DFT results

Compound  System  Theory  Remark  Activation energy from the adsorbed state [eV]  Transition state energy with respect to the isolated reactants [eV]  Reverse reaction barrier relative to the adsorbed product state [eV]  Overall kinetic barrier for reaction and desorption (largest cumulative climb between any state and a later one) [eV]
α-cristobalite SiO₂(101) with single silanols (one OH per surface Si) at 4.9 per nm²  reaction O-SiMe3* + ZnEt2 → O-ZnEt* + SiMe3Et (inhibitor's displacement; following O-H* + SiMe3(NMe2) → O-SiMe3* + HNMe2; the grafted Si is bonded to one O of the surface), A = 1.63 nm² per surface cell  r2SCAN+rVV10  not checked against measurements  1.90  1.15  1.67  1.90